Task: estimate the PBEsol result for Ag5Cu5Sn2 (Pmmm).
Answer: E_f 0.03 eV/atom

Q: What does vdW-DF-C09 give for Pb4Nb2O9 (P63/m) (remark: doubtful: it includes the strain energy of another functional's geometry)?
A: The E_f is -2.04 eV/atom.

Task: estimate the SevenNet-0 (machine-learned potential) result for Al2Fe5 (R-3m).
Answer: lowest optical-branch frequency at the BZ center (negative for an imaginary mode) 134.4 cm-1

Task: estimate the PBE0 result for In6PSb5 (Pmm2) (remark: doubtful).
Answer: theoretical energy gap 0.63 eV